Simulation summary

At the r²SCAN level, Sb substituting for S (site 1 of 3) in Zn2SSe (space group Pm) (1 in 6) (remark: doubtful) shows a net spin moment of the cell of 0.333 μB and a largest spin moment on one atom of 0.090 μB.

At the r²SCAN level, Ge substituting for B in BaBF5 (space group Pmn21) (1 in 4) shows a net spin moment of the cell of 1 μB and a largest spin moment on one atom of 0.196 μB.

According to r²SCAN, a C(S) center (site 3 of 6) in HP2-S₂Si (space group P2₁/c) (1/24 substitution) has a net spin moment of the cell of 2 μB and a largest spin moment on one atom of 1.025 μB.

According to LDA, an Al(Si) center in a sheet of PSi (1/32 substitution) (remark: doubtful) has a net spin moment of the cell of 0.423 μB and a largest spin moment on one atom of 0.024 μB.

At the PBEsol level, a Se(Br) center in hexagonal Br₃La (1/18 substitution) shows a net spin moment of the cell of 1 μB and a largest spin moment on one atom of 0.538 μB.

According to r²SCAN, a V(Sc)⁰ center (site 1 of 4) in Sc₅Al₃N₈ (scandium aluminum nitride) (space group P4mm) (simulation box of 32 atoms) (remark: doubtful: the moment doesn't fit the electron count, so bands are partly filled on this k-mesh) has a net spin moment of the cell of 1.276 μB and a largest spin moment on one atom of 0.167 μB.

According to r2SCAN0, an Au(Pd) center in Cs₂PdH₂ (cesium palladium hydride) (space group Pnnm) (1/6 substitution) (remark: doubtful) has a net spin moment of the cell of 0.500 μB and a largest spin moment on one atom of 0.018 μB.

According to HSE06, a V(In)⁰ center (next to 3 As and 1 P) in As₃Ga₂In₂P (space group Pm) (simulation box of 32 atoms) (remark: doubtful) has a net spin moment of the cell of 0.249 μB and a largest spin moment on one atom of 0.029 μB.

According to r²SCAN, F substituting for O (site 4 of 8) in HfTiGe2O8 (space group Cm) (1 in 24) has a net spin moment of the cell of 1 μB and a largest spin moment on one atom of 0.552 μB.

At the LDA level, a V(As)⁰ center (next to 2 Al and 2 In) in Al₃As₂InP₂ (space group Amm2) (simulation box of 32 atoms) (remark: doubtful) shows a net spin moment of the cell of 0.428 μB and a largest spin moment on one atom of 0.101 μB.

According to r2SCAN+rVV10, a Cl(Se) center in CsCrSe₂ (cesium chromium selenide) (space group R3̄m) (1/14 substitution) has a net spin moment of the cell of 22 μB and a largest spin moment on one atom of 3.366 μB.

According to vdW-DF-C09, F substituting for O (5-fold site) in RbLiCrO4 (space group P31c) (1 in 24) has a net spin moment of the cell of 1 μB and a largest spin moment on one atom of 0.815 μB.